| Crystal | Symmetry | Functional | Result |
|---|---|---|---|
| MnAlCm3S7 | #173 | r²SCAN shifted to the HSE06 gap | lowest photon energy with direct absorption coefficient α_dir ≥ 1 μm⁻¹ 2.94 eV; computed absorption onset relative to the band gap 0.07 eV; lowest photon energy with direct absorption coefficient α_dir ≥ 10 μm⁻¹ 3.27 eV; direct absorption coefficient at 589 nm 0.00 per μm; limiting efficiency of a 0.5-micrometre-thick solar cell based on the direct absorption spectrum 5.1 % |
| CsH3P2O6 | #2 | r²SCAN | mean net atomic charge of Cs from Bader analysis 0.93 e; mean net atomic charge of H from Bader analysis 0.67 e; mean net atomic charge of P from Bader analysis 3.04 e; mean net atomic charge of O from Bader analysis -1.50 e |
| Ti4InC2 | #166 | r²SCAN | ε′(633 nm) 2.4; imaginary dielectric function ε_2(633 nm) 17 |
| NaHgAsO4 | #63 | r²SCAN | occupation n_2p per O atom 5.0; occupied O 2p band center relative to the valence band maximum -2.19 eV |
| Y6Zn5Sn | Immm | r²SCAN | computed band gap E_g 0.0 eV |
| C12H12NaO12Sm | C2221 | r²SCAN+rVV10 | Na-site V_zz -0.74 ×10²¹ V/m²; η of the EFG at Na 0.27; Na NQCC (absolute value) 1.85 MHz; highest Na NQR frequency 0.935 MHz |
| monoclinic GdAl3(BO3)4 | #5 | r²SCAN | μ_0M 0.45 T |
| C12H18Au2CuN6 | #4 | r²SCAN+rVV10 | bulk modulus B_0 12 GPa |
| Cs3NaHg2F9 | #164 | r²SCAN | atomic volume 18 Å^3/atom |
| Pa2NiC2 | #139 | r²SCAN | atomic volume 15 Å^3/atom |
| Rb6HBr3F2 | #12 | HSE06 | computed direct gap E_g^dir 5.05 eV; computed energy gap including spin-orbit interaction 4.84 eV |
| AgSeO3 | #11 | r²SCAN+rVV10 | m(Ag) 0.22 μ_B |